1. gaseous ZrCl4(PMe3)⁺, doublet, cation of: tetrachloro(trimethylphosphine)zirconium: ωB97X-D3(BJ) largest Cl-Zr-P angle 179 degrees
2. Si + As system (two neutral atoms in free space), most stable electronic state found, E = 0 for the dissociated atoms: scalar-relativistic ωB97M-V (remark: not checked against measurements) interaction energy (1.1 Å apart) 49.27 eV, interaction energy (1.2 Å apart) 32.09 eV, interaction energy (1.3 Å apart) 20.10 eV, interaction energy (1.4 Å apart) 11.72 eV, interaction energy (1.5 Å apart) 5.952 eV, interaction energy (1.6 Å apart) 2.104 eV
3. zinc-blende InAs (F-43m), Ta on In's site, charge +2, no free-carrier scattering, 1e20 defects/cm³, 300 K, relaxation-time approximation: HSE06 (partly with r2SCAN force constants) + T-matrix and Boltzmann transport (remark: the same calculation in r2SCAN missed its lab check on dopants that give free carriers; the defect's scattering is probably a little low; the change in the bonds probably reaches beyond the atoms calculated; from a small supercell, whose images affect the defect strongly) phonon frequency (below which 50% of the heat is carried) 0.86 THz, phonon mean free path (below which 50% of the heat is carried) 450 nm
4. the gas-phase ion-pair formation e⁻ + HNEtMe → CH2NHMe⁺ + CH3⁻ + e⁻, parent molecule: ethylmethylamine: CCSD(T)//ωB97X-D3(BJ) (remark: not checked against measurements) thermochemical threshold energy at 0 K 9.18 eV
5. the aqueous cleavage of the Si-O bond of Si(OH)-O at a corner of the cage Si4O6, whose other corners bear H (a cluster model of SiO2) by F⁻, 3 further explicit waters, etchant at 1 mol/L, associative path: ωB97M-V/SMD//B3LYP-D4 (remark: this method missed its lab check) Gibbs energy of the reactant complex relative to the separated reactants (25 °C) 12.9 kJ/mol, Gibbs energy of the first transition state relative to the separated reactants (Si-F forms, 25 °C) 31.3 kJ/mol, Gibbs energy of the intermediate relative to the separated reactants (adduct, 25 °C) -1.6 kJ/mol, Gibbs energy of the second transition state relative to the separated reactants (Si-O breaks, 25 °C) 4.1 kJ/mol, Gibbs energy of the product complex relative to the separated reactants (25 °C) -56.4 kJ/mol
6. ZrO2:Al,W (12.5 and 6.25 cat%, respectively) in the monoclinic P21/c phase, stress-free, Zr26Al4W2O64 SQS supercell, one configuration: r2SCAN+rVV10 (remark: not checked against measurements) mean optical permittivity 4.80
7. reaction 1/2 [IrCl3]2(g) → Ir(s) + 3/2 Cl2(g): r2SCAN+rVV10//rev-vdW-DF2 (remark: this method missed its lab check, putting depositions too far uphill) electronic reaction energy 0.87 eV, reaction free energy with each gas at 1 bar (200 °C) 0.25 eV, reaction free energy with each gas at 1 bar (300 °C) 0.13 eV, reaction free energy with each gas at 1 bar (400 °C) 0.01 eV
8. the reaction CH3C(O)2CHC(CH)O* + O* → CH3C(O)2CHC(C)O* + OH* on Mo(110): optB88-vdW//rev-vdW-DF2 (remark: not checked against measurements) reaction energy (each species adsorbed separately) 0.82 eV
9. Cl_O defect in a-In-Ga-Zn-O with a cation ratio of In:Ga:Zn = 3:2:1, on a threefold-coordinated O site with Ga (1.86, 1.95 Å) and In (2.15 Å) neighbors in the pristine host: HSE06 (relaxed in HSE06) (remark: a learned potential made the glass; not checked against measurements; one site in one model; includes a lasting rearrangement of the glass) transition level below conduction band (+1/-1) -1.15 eV
10. Al + V system (two neutral atoms in free space), lowest-lying state found, unrestricted orbitals: scalar-relativistic Hartree-Fock (remark: unlike r2SCAN's) net number of unpaired spins (0.8 Å apart) 6, net number of unpaired spins (0.9 Å apart) 6, net number of unpaired spins (1 Å apart) 6, net number of unpaired spins (1.1 Å apart) 6, net number of unpaired spins (1.3 Å apart) 6, net number of unpaired spins (1.4 Å apart) 6
11. Si dangling bond with mixed back-bonding (two C, one N) near nitrided-SiO2-covered 4H-SiC(11-20), 0.6 Å into the 4H-SiC from interface 2, total charge 0, reaction: Si-H + H2O → Si-OH + H2: DFT (r2SCAN) (remark: one path at one site in one model; an end point may not be fully relaxed; not checked against measurements) forward barrier 0.51 eV, reverse barrier 2.52 eV, reaction energy (final less initial state) -2.01 eV
12. N at the Ir(111)/α-quartz SiO2(0001) coincidence interface with O-terminated SiO2, one solute per 0.83 nm² of interface, lattice-matched at 13:4 surface cells with a 13.9° twist, mismatch strain of -0.4% and -0.4% taken up by SiO2: DFT (PBEsol) (remark: the same calculation in r2SCAN missed its lab check; an idealized interface, with no sites tried inside the SiO2; the partner has distorted; the fracture surfaces are metastable; the bare oxygen-rich face may have a lower form) Rice-Wang change in the work of separation per solute atom (negative if embrittling) (solute on the Ir fracture surface) -1.18 eV